Within r²SCAN+rVV10, ZB gallium(III) arsenide is found to have a magnetic moment of 0.00 μB per atom.
Within r²SCAN, harmonic, monoclinic Sc₉W₁₁Ge₄Si₁₂ (Pm, #6) (element: Ge) is found to have an RMS displacement of Ge along one axis at 298 K (r2SCAN) of 0.059 Å.
Within DFT (PBEsol), LuNi2Cu2Be (Cmmm) is found to have a formation energy from the elements of -0.33 eV atom⁻¹.
Within r2SCAN meta-GGA, the (011̄2) surface plane of rhombohedral K₂Mg₂Zn₁₅ intermetallic (R3̄m, #166) is found to have a surface energy per unit area of 0.65 J/m^2.
trigonal BiMgSeI₃ (P3m1, #156) (wavelength: 530, thickness: 500, diameter: 5, bias: 0, gap: HSE06, bands: semilocal) was studied in AMSET (on r²SCAN's bands), where its electron drift mobility in the photodiode equals 8.0 cm2/V·s and its hole mobility in the photodiode equals 3.5 cm2/V·s.
Within r²SCAN+rVV10, monoclinic K₂AuAsS₄ (P2₁/m, #11) is found to have a magnetic moment of 0.00 μB per atom.
Within r2SCAN meta-GGA, orthorhombic RbTaTeO₆ (Imma, #74) is found to have a K0 of 129 GPa.
Within r2SCAN meta-GGA, ScHf2Ir2PtBiSb2 (Imm2) is found to have an atomic volume of 21.4 Å³ per atom.
Within r2SCAN meta-GGA, hexagonal calcium metaborate (P6₃, #173) (spin-paired calculation) is found to have a formation energy from the elements of -2.90 eV atom⁻¹. Experiment gives CaB2O4 (orthorhombic) a formation enthalpy of -2077 kJ/mol, or -3.075 eV/atom (298 K).
Within r²SCAN+rVV10, Zn2TiSnN4 (Pmn21) is found to have a K0 of 167 GPa.
Rb2TiAs2 (Ibam) (gap: own, wavelength: 589, thickness: 500) was studied in r²SCAN with independent particles and r²SCAN+rVV10's gap, where its variation of the optical absorption onset with polarisation equals 0.91 eV, its α(589 nm) equals 7.16 per μm, its theoretical maximum solar cell efficiency for a film 500 nm thick equals 16.2 % and its high-frequency dielectric constant ε∞ in the independent-particle approximation equals 8.97.
monoclinic Ca₃As₂O₆ (P2₁/c, #14) was studied in r2SCAN meta-GGA, where its calculated electronic band gap equals 3.71 eV.
Within DFT-LDA, rhombohedral ZnAlSbTe (R3m, #160) (compare: mixture) is found to have a V0 (LDA) of 27.72 Å³ per atom and an E_f (LDA) of -0.265 eV atom⁻¹.
orthorhombic Ti₂O₃F₂ (Immm, #71) was studied in r2SCAN meta-GGA, where its ρ_calc equals 3.38 g/cm^3, its energy above the lowest-energy combination of other phases equals 21 meV per atom and its cohesive energy Ec equals 6.23 eV atom⁻¹.
Within r2SCAN meta-GGA, rhombohedral Ca₂Mg₆SnP₆ (calcium magnesium tin phosphide) (R3̄, #148) is found to have an atomic volume of 21.7 Å³ per atom.
Heusler Ru2TiSn (Fm-3m) was studied in r²SCAN+rVV10, where its K0 equals 232 GPa.
Within DFT (PBEsol), Ac2MgCd3Al4 (P-4m2) is found to have a formation energy from the elements of -0.32 eV atom⁻¹.
The (111) surface of Mg4InGa3Sb4Se4 (Pm) was studied in r²SCAN+rVV10, where its surface energy per unit area equals 0.61 J/m^2.
Within HSE06 hybrid DFT, silver orthoborate-I is found to have a magnetic moment of 0.00 μB per atom.
tetragonal ordered CsGe₀.₅Si₀.₅ (I4̄c2, #120) (temperature: 300) was studied in r2SCAN meta-GGA, where its κph ∥ c (300 K, BTE, r2SCAN) equals 0.28 W m⁻¹ K⁻¹.
monoclinic Ni₁₁V₂O₁₆ (nickel vanadium oxide) (Cm, #8) was studied in r²SCAN+U, where its shear elastic modulus equals 82 GPa and its modulus of elasticity in tension equals 215 GPa.
Within r²SCAN+rVV10, tetragonal BaBe₂As₂ (barium beryllium arsenide) (I4/mmm, #139) is found to have an atomic volume of 19.6 Å³ per atom.
Within r2SCAN meta-GGA, monoclinic SrMgZn₂O₄ (strontium magnesium zinc oxide) (Cm, #8) is found to have a magnetic moment of 0.00 μB per atom.
Within Slack's formula on r²SCAN's elastic constants, rhombohedral Li₂Ta₂TeO₉ (R3c, #161) is found to have a κL (Slack, 300 K) of 13.4 W m⁻¹ K⁻¹.
La2AuGe3 (P-6m2) was studied in r2SCAN meta-GGA, where its atomic volume equals 24.1 Å³ per atom.
Within r2SCAN meta-GGA, the (214) surface of Mg2CuGa4 (P4/mmm) is found to have a work function φ of 3.82 eV.
Ti3W2ReSi12 (P6422) was studied in r2SCAN meta-GGA, where its formation energy from the elements equals -0.42 eV atom⁻¹.
Within DD-RSH-CAM with spin-orbit coupling, BiAsO3 (P21/c) is found to have a calculated electronic band gap of 4.14 eV.
The (191) surface plane of orthorhombic Li₄Ag₃Se (lithium silver selenide) (Cmcm, #63) was studied in r2SCAN meta-GGA, where its surface energy per unit area equals 0.63 J/m^2.
Within HSE06 hybrid DFT, orthorhombic BeAl₂Te₄ (beryllium aluminum telluride) (Amm2, #38) is found to have a calculated direct band gap of 1.48 eV.
Within r2SCAN meta-GGA, orthorhombic TiNbN₄ (titanium niobium nitride) (Cmcm, #63) is found to have an atomic volume of 11.3 Å³ per atom.
a perovskite sodium antimonate(121) slab (Pnma, #62) was studied in r2SCAN meta-GGA, where its surface energy per unit area equals 1.41 J/m^2.